At the LAK level, BaBiS3 (Pm-3m) shows a volume of 29.2 Å³ per atom.
According to MACE-MPA-0 (machine-learned potential), MnFe4Co2Pd (P42/mmc) has a volume of 12.4 Å³ per atom.
According to r2SCAN+D3(BJ), α-CO (P213) (at 0.5 GPa) has a volume of 18.2 Å³ per atom.
According to HSE06+D3, ZrS3 (Cmcm) has a volume of 21.5 Å³ per atom.